Calculated properties

| formula | symmetry | method | mean density of states in a window of roughly ±0.2 eV centred on E_F [states/eV per atom] | spin polarization around the Fermi energy [%] | highest spin moment of any atom [μ_B] |
|---|---|---|---|---|---|
| FeO6Sr2Ta | P4/mmm, No. 123 | LAK | 0.106 | -62.57 | 4.147 |